Computed values

Task: estimate the r2SCAN result for Al5Co2Ta in I4/mmm.
Answer: volume 13.5 Å³ per atom

Q: What does PBEsol give for Zn2AgPt3 in P4/mmm?
A: The volume is 14.6 Å³ per atom.

Task: estimate the LDA result for BaAuSn in P-6m2.
Answer: volume 28.3 Å³ per atom

Task: estimate the PET-MAD-S 1.6 (machine-learned potential) result for In2SnSTe2 in P3m1.
Answer: volume 28.6 Å³ per atom

Q: What does r2SCAN+rVV10 give for Ge2ZnO2Cl2 in C2/m?
A: The volume is 17.3 Å³ per atom.

Q: What does LDA give for MgGa2SnN4 in Pmm2?
A: The volume is 12.5 Å³ per atom.

Task: estimate the PET-OMat-S (machine-learned potential) result for Al5Pt4Ni in P3m1.
Answer: volume 15.0 Å³ per atom

Task: estimate the MACE-MPA-0 (machine-learned potential) result for Mg5Zr4 in I4/mmm (+1% biaxial strain in the (110) plane).
Answer: volume 22.9 Å³ per atom

Task: estimate the PET-OMat-S (machine-learned potential) result for Ru4WV5 in P4/mmm.
Answer: volume 13.8 Å³ per atom

Task: estimate the r2SCAN+rVV10 result for Mo4Te7Se in Cm.
Answer: volume 25.2 Å³ per atom

Task: estimate the MS-PBEl result for SnGe2SiSe8 in P-4 (remark: doubtful: it relaxed to a cell whose proportions differ from the given one's by over 8%).
Answer: volume 31.3 Å³ per atom

Task: estimate the PBEsol result for AlZn7 in Fm-3m.
Answer: volume 14.5 Å³ per atom

Q: What does MACE-MPA-0 (machine-learned potential) give for Cu4W3NbTi4 in Fmm2?
A: The volume is 15.1 Å³ per atom.

Q: What does SevenNet-0 (machine-learned potential) give for Ni6CrW in Pmm2 (ε_[010] = -1%, uniaxial)?
A: The volume is 11.5 Å³ per atom.

Task: estimate the r2SCAN result for Mg2Y6N in Fm-3m.
Answer: volume 26.9 Å³ per atom

Task: estimate the r2SCAN result for GeSi5 in P3m1.
Answer: volume 20.5 Å³ per atom